Calculated properties

compound & symmetry & functional & bulk resistivity at room temperature [μΩ·cm] \\
\hline
Al₂Sc₆BO & Fm-3m, cubic & r²SCAN & 25.8 \\
Ga₃PtLa & I4mm, tetragonal & r²SCAN & 26.9 \\